Computed values

[r2SCAN] MgZnO2 (space group 26, Pmc2₁) with an Si concentration of 6.6×10²⁰ cm⁻³ on Zn sites (3.12% of them), ordered alloy, periodic dopants in charge state q = 0, undoped lattice parameters from r2SCAN (remark: not checked against measurements): mean Δa/a0 (free cell) = 0.129 %, a-axis strain for a fully relaxed cell = 0.164 %, Δb/b₀ on relaxing the cell = 0.042 %, c-axis lattice strain upon cell relaxation = 0.182 %, (Δa/a)/N_dopant = 1.95 Å^3, theoretical ΔEg from dopant-induced strain only = -0.012 eV
[r2SCAN] germanium-doped cubic BN (space group F-43m), 1.56% B-site substitution, 1.3×10²¹ cm⁻³, periodically doped with neutral impurities, r2SCAN cell parameters from before doping (remark: not checked against measurements): mean Δa/a0 (free cell) = 0.456 %, (Δa/a)/N_dopant = 3.43 Å^3, theoretical ΔEg from dopant-induced strain only = -0.018 eV
[r2SCAN] crystalline GaSb (F-43m) containing 6.25 Be_Ga impurities per hundred Ga sites (1.1×10²¹ cm⁻³), periodic doping with neutral atoms, cell held at the pristine r2SCAN+rVV10 size and shape: mean Δa/a0 (free cell) = -0.563 %, (Δa/a)/N_dopant = -5.12 Å^3